{"formula": "omega-Hf", "xc": "DFT-PBEsol", "min. optical phonon freq. at Γ (imag. as negative) [cm-1]": 66.08}